Crystal, Space group, Method, Modulus of elasticity in shear [GPa], E [GPa]
GeLa₂S, "I4₁/amd, No. 141", r²SCAN, 41, 101
C₂NbV₂, "R3̄m, No. 166", r²SCAN, 132, 335